Simulation summary

Crystal & Theory & Shortest bond between an Rh atom of the adsorbate and an Rh atom of the surface [angstrom] & d$_{min}$(C–Rh), adsorbate C to surface Rh [angstrom] & d$_{min}$(O–Rh), adsorbate O to surface Rh [angstrom] & d(Rh–C) in the adsorbate [angstrom] & d$_{max}$(C-C) within the adsorbate [angstrom] & d(Rh–O) in the adsorbate [angstrom] \\
\hline
Rh(100) with adsorbed RhO(CH$_2$CHCHCH$_2$) & rev-vdW-DF2 & 2.52 & 2.12 & 1.98 & 2.07 & 1.47 & 1.98 \\